crystal	symmetry	system	theory	result
alpha-CaF2	-	F_i–Na_Ca pair	HSE06	binding energy E_b (E_F = E_v + E_g/2, > 0 is attractive) -0.38 eV; binding energy E_b (n-type limit, E_F = E_c, > 0 is attractive) -0.38 eV; binding energy E_b (neutral pair from neutral constituents, > 0 is attractive) 0.49 eV
TlCuThSe3	Cmcm	Cr on Cu's site, in the growth that favours it most	r²SCAN+rVV10 with HSE06 band edges	E_form (E_F at midgap) 0.99 eV